{"formula": "Co3N", "sg": "P6_322", "xc": "HSE06", "highest spin moment of any atom [Bohr magnetons]": 1.420}
{"formula": "MgCd2S2Se", "sg": "Imm2", "case": "Bi substituting for Se, 1 in 5", "xc": "DD-r2SCANH", "theoretical width of the largest electronic gap close to EF [eV]": 1.588, "theoretical gap between the highest occupied and lowest unoccupied levels [eV]": 1.588, "net spin magnetic moment per cell [Bohr magnetons]": 1, "highest spin moment of any atom [Bohr magnetons]": 0.317}
{"formula": "Zr5Sb3", "sg": "P6_3/mcm", "case": "neutral interstitial Sb (Sb_i), 48-atom cell, Sb-rich", "xc": "SCAN+rVV10", "remark": "doubtful: it includes the strain energy of another functional's geometry", "E_form [eV]": -1.91}
{"formula": "In6NP3As2", "sg": "Pm", "case": "Pb dopant on an In site (Pb_In) (site 2 of 6), 1 in 12", "xc": "optB88-vdW", "theoretical gap between the highest occupied and lowest unoccupied levels [eV]": 0.000}
{"formula": "Nb3Ru", "sg": "Fm-3m", "case": "Hf dopant on a Nb site (Hf_Nb) (next to 8 Nb), 1 in 24", "xc": "r2SCAN+D3(BJ)-ATM", "remark": "doubtful: the k-mesh, or the interpolation on it, may be too coarse", "near-Fermi-level density of states (DOS, window half-width ≈ 0.4 eV) [states/eV per atom]": 0.606}
{"formula": "CdH2F4", "sg": "Fddd", "xc": "GLLB-SC", "theoretical energy band gap [eV]": 8.52}
{"formula": "CoC4N2H4Cl2", "sg": "Cmmm", "xc": "EV93", "total magnetic moment per atom [μ_B/atom]": 0.23}
{"formula": "(100)-oriented Zr3Nb2N5 surface", "sg": "C2/m", "case": "13.8 Å film", "xc": "r²SCAN", "γ_surf [J m-2]": 2.55}